Simulation summary

We ran DFT-r2SCAN on a Ga atom (bonded to 4 O; 4.00 Å from the defect) at an O vacancy with one H 2.5 Å away (charge -1; as H on metal; the missing O was bonded to 1 Ga and 2 Zn; the metals nearest to the vacant site are Zn at 1.3 Å, Ga at 1.7 Å, Ga at 2.8 Å, Zn at 2.9 Å and Zn at 3.4 Å) in amorphous phase of In-Ga-Zn-O with 1:3:6 cation stoichiometry (remark: such values missed their lab check; a learned potential made the glass; metals trap two of the electrons, and in HSE06 such forms are almost never as stable as charge +1) and found that its ⁷¹Ga quadrupole coupling constant (C_Q) is 10.0 MHz and its EFG asymmetry parameter η is 0.83.
When a Ga atom (bonded to 4 O; 3.57 Å from the defect) at interstitial H (charge -1; as a hydroxyl; nearest metals Ga at 2.4 Å, Ga at 2.5 Å, Ga at 2.7 Å, Ga at 3.3 Å and Ga at 3.3 Å) in Ga2O3 in the amorphous state is calculated with HSE06 on r2SCAN geometries (remark: such values missed their lab check; a learned potential made the glass; metals trap two of the electrons; includes a lasting rearrangement of the glass), the ⁷¹Ga quadrupole coupling constant (C_Q) is -13.9 MHz.
We ran DFT-r2SCAN on a Ga atom (bonded to 4 O at 1.82 to 1.88 Å) (the 2nd highest in coupling of 3 such) in amorphous phase of In-Ga-Zn-O with 1:4:1 cation stoichiometry (quenched structure 4, no defects) (remark: such values missed their lab check; a learned potential made the glass) and found that its ⁷¹Ga quadrupole coupling constant (C_Q) is 16.3 MHz and its EFG asymmetry parameter η is 0.16.
We ran DFT-r2SCAN on a Ga atom (bonded to 5 O; 3.46 Å from the defect) at an O vacancy (charge 0; the missing O was bonded to 3 Ga; nearest metals Ga at 1.7 Å, Ga at 2.2 Å, Ga at 2.2 Å, Ga at 3.4 Å and Ga at 3.5 Å) in amorphous indium gallium oxide with an atomic In:Ga ratio of 1:5 (remark: such values missed their lab check; a learned potential made the glass; includes a lasting rearrangement of the glass) and found that its ⁷¹Ga quadrupole coupling constant (C_Q) is 13.3 MHz and its EFG asymmetry parameter η is 0.58.